Simulation summary

crystal	symmetry	case	theory	remark	result
MgO (magnesium monoxide)	-	F-B pair (F_O–B_Mg), charge state 0	r2SCAN	such values missed their lab check	O 1s core-electron binding energy shift ΔCEBE referenced to defect-free bulk (initial-state model, mean of 2 atoms at a distance of 2.2 Å from the defect centre) 1.33 eV; O 1s core-electron binding energy shift ΔCEBE referenced to defect-free bulk (initial-state model, mean of 2 atoms at a distance of 2.6 Å from the defect centre) -0.79 eV; initial-state shift in O 1s core-electron binding energy (ΔCEBE) from its perfect-crystal value, for a single atom 3.3 Å from the defect center -0.81 eV; initial-state shift in O 1s core-electron binding energy (ΔCEBE) from its perfect-crystal value, for a single atom 3.4 Å from the defect center -0.09 eV; O 1s core-electron binding energy shift ΔCEBE referenced to defect-free bulk (initial-state model, mean of 2 atoms at a distance of 4.0 Å from the defect centre) -0.21 eV
hexagonal La2O3	P-3m1	Al on La's site next to Zr on La's site, charge +1	r2SCAN	such values missed their lab check	O 1s core-electron binding energy shift ΔCEBE referenced to defect-free bulk (initial-state model, mean of 2 atoms at a distance of 4.4 Å from the defect centre) -0.30 eV; initial-state shift in O 1s core-electron binding energy (ΔCEBE) from its perfect-crystal value, for a single atom 5.3 Å from the defect center -0.25 eV
ordered Hf₀.₅Zr₀.₅O₂	Pc	Y-F pair (Y_Hf–F_O), polar orthorhombic polymorph, (001) planes occupied alternately by hafnium and zirconium, defect of net charge 0 at the oxygen position 2.04 to 2.13 Å from 2 Hf and 2.17 Å from 1 Zr	r2SCAN	such values missed their lab check	initial-state O 1s BE shift vs. pristine bulk (one atom at 3.1 Å from the defect center, lower-valued of 2 distinct environments there) 0.01 eV; initial-state chemical shift of the oxygen 1s binding energy, referenced to the perfect lattice, for the atom with the higher value of 2 distinct kinds lying 3.1 Å from the centre of the defect 0.07 eV; initial-state O 1s BE shift vs. pristine bulk (one atom at 3.3 Å from the defect center, lower-valued of 2 distinct environments there) -0.14 eV; initial-state chemical shift of the oxygen 1s binding energy, referenced to the perfect lattice, for the atom with the higher value of 2 distinct kinds lying 3.3 Å from the centre of the defect 0.06 eV; initial-state shift in O 1s core-electron binding energy (ΔCEBE) from its perfect-crystal value, for a single atom 3.4 Å from the defect center 0.02 eV; initial-state shift in O 1s core-electron binding energy (ΔCEBE) from its perfect-crystal value, for a single atom 3.5 Å from the defect center 0.06 eV